{"formula": "SrCaAlTaO6", "sg": "F-43m", "xc": "DFT (PBEsol)", "Voigt–Reuss–Hill shear modulus [GPa]": 110.6, "Young's modulus (Voigt–Reuss–Hill average) [GPa]": 276.9, "highest Γ-point phonon frequency of the simulation cell [cm^-1]": 882.8, "polycrystalline Poisson's ratio ν (Hill average)": 0.251, "longitudinal sound velocity v_l (polycrystalline) [km s⁻¹]": 7.305, "transverse sound velocity v_t of the polycrystalline aggregate [km s⁻¹]": 4.211}
{"formula": "orthorhombic Ta₄CuNi₂", "sg": "Cmmm, #65", "xc": "DFT (r2SCAN)", "wavenumber of the lowest-lying optical phonon at the Brillouin zone centre (negative if imaginary) [cm^-1]": 92.71}